r2SCANh predicts that Y6O8(O2) in C2/m has a theoretical VBM–CBM gap of 5.18 eV.